First-principles data

1. Au3HSe2O8 (space group P-1): HSE calculated direct band gap 2.24 eV
2. Ba2Sr2BeO5 (space group Pmc21): r²SCAN+rVV10 calculated direct band gap 3.13 eV